DFT results

When triclinic niobium(V) iodide [P-1] (at 8 GPa) is calculated with mTASK, the calculated Eg^dir is 0.633 eV.
We ran r²SCAN+D3(BJ)-ATM on triclinic C5H6N2O4 [P-1] (+3% biaxial strain in the (010) plane, other dimensions held) and found that its calculated Eg^dir is 3.652 eV.